{"formula": "Cl_O in a-InGaZnO4 (cooling rate 270 K/ps)", "case": "O site, original bond lengths 1.84 Å (Ga), 2.05 Å (Zn), 2.14 Å (In), 2.18 Å (Zn)", "xc": "DD-PBE0", "remark": "a learned potential made the glass; not checked against measurements; one site in one model; one of its charges may have a lower form; includes a lasting rearrangement of the glass", "transition level (+/-) below Ec [eV]": -0.27}
{"formula": "N_O in amorphous Ga-Zn oxide (Ga:Zn = 1:1)", "case": "on a threefold-coordinated O site with Ga neighbors at 1.85, 1.86 and 1.87 Å in the pristine host", "xc": "DD-PBE0", "remark": "a learned potential made the glass; not checked against measurements, and a related check on crystals missed; a single hole may be bound too weakly; one site in one model", "donor level (+/0) below Ec [eV]": 2.07, "acceptor level (0/-) below Ec [eV]": 1.76, "donor level (+/0) above Ev [eV]": 2.34, "acceptor level (0/-) above Ev [eV]": 2.65}